Computed values

We ran ωB97M-V//r2SCAN+rVV10 on RuO4 adsorbed on a full inhibitor layer of CF3COOH (bound by CF3COOH + OH* → C2O2F3* + H2O; 3.4 per nm²), less one molecule per cell, on amorphous SiO2 film surface with an areal OH density of 4.1/nm² (slab cell with a surface area of 1.45 nm²) (remark: not checked against measurements; one patch of a glass that a learned potential made; the slab has a lower form) and found that its adsorption energy of the intact molecule, negative when bound is -0.48 eV.